Calculated properties

vdW-DF2 gives ordered Ga0.25Al0.75Sb0.5As0.5 (Pmm2, orthorhombic) (remark: doubtful: the gap is so narrow that the bands may be crossed or inverted) a computed energy gap of 0.09 eV.